First-principles data

crystal; symmetry; system; method; remark; result
BiVNbTi; I4/mmm, tetragonal; biaxially strained by -0.5% in the (100) plane; r²SCAN; without LO-TO splitting; maximum zone-center phonon frequency (no LO-TO splitting) 258 cm^-1
AlPdCaSi2; I-4m2, tetragonal; -; AM05; without LO-TO splitting; maximum zone-center phonon frequency (no LO-TO splitting) 464 cm^-1
MgAg2I4; P-42m, tetragonal; -; GGA-PBEsol; -; θD^el 110.5 K
Sc2SbAsSe6; Pm, monoclinic; -; PET-OMat-S (machine-learned potential); -; "modulus of rigidity (Hill average) 13.38 GPa; Hill-averaged Young's modulus 35.13 GPa; maximum zone-centre phonon frequency ω_max of the modelled cell 265.3 cm^-1; mixing energy relative to ScAsSe3 and ScSbSe3 in the P21/m structure 3.580 meV per atom; polycrystalline Poisson's ratio ν (Hill average) 0.312; polycrystalline longitudinal sound velocity 3.207 km/s"
AlSn2MgSr; I-4m2, tetragonal; -; r²SCAN; -; room-temperature resistivity 44.4 uOhm cm
TaScN2O; Ima2, orthorhombic; -; GGA-PBEsol; doubtful; "one-third of the trace of the high-frequency dielectric tensor 10.63; polarization-averaged long-wavelength refractive index 3.261"
WAl; P-6m2; -; GGA-PBEsol; -; mean atomic volume 15.3 Å3/atom
Cd2ZnMgS2Se2; Pm, monoclinic; -; r²SCAN; -; "ρ 4.491 g/cm³; mean nearest-neighbour (NN) spacing 2.467 Å; unit-cell parameter a 7.139 Å; lattice parameter b 4.110 Å; c lattice constant 7.173 Å; angle between the a and c axes of the conventional cell 109.5 degrees"
ordered NaCl0.5I0.5; I-42d, tetragonal; -; r²SCAN; -; me* 0.40 m_e
BaPt2As; I-42d; -; GGA-PBEsol; without LO-TO splitting; maximum zone-center phonon frequency (no LO-TO splitting) 324 cm^-1
SnNa2MgTe4; I-4, tetragonal; -; HISS+SOC; doubtful: it relaxed to a cell whose proportions differ from the given one's by over 8%; me* 0.76 m_e
CuNbHf; P4/nmm, tetragonal; lattice fixed to that of HfMoCu; GGA-PBEsol; -; density of states N(E) averaged over approximately EF ± 0.2 eV 0.747 states/eV per atom
Ga4InP2As3; R3m, rhombohedral; -; DD-r2SCANH; -; calculated E_gap 1.46 eV
AlCuTa; Imma, orthorhombic; -; GGA-PBEsol; -; density of states N(E) averaged over approximately EF ± 0.2 eV 0.517 states/eV per atom
Rh2Zn2InScO8; C2/m, monoclinic; -; r²SCAN; -; mean atomic volume 11.6 Å3/atom
Zn3MgSi2O8; Cm, monoclinic; -; HSE06; -; mean atomic volume 8.9 Å3/atom